Computed values

When FePt8 [P-1] is calculated with DFT-r2SCAN, the energy of formation is -0.1 eV per atom. When Li6Au2Zn [P-3m1] is calculated with DFT-r2SCAN, the energy of formation is -0.3 eV per atom.